First-principles data

## adsorbed Sn 3-mer on O-modified W(110) (2×1 adlayer, θ = 1/2, threefold-coordinated sites), minimum-energy piled-up or vertical arrangement
r²SCAN+rVV10 results
shortest Sn-Sn distance within the cluster: 2.80 Å
shortest distance to a surface W atom: 2.77 Å
net Bader charge on the cluster: 0.32 e
net Hirshfeld spin moment on the cluster: 0.0 μB
adhesion energy against the free cluster frozen in this shape (positive if bound): 4.32 eV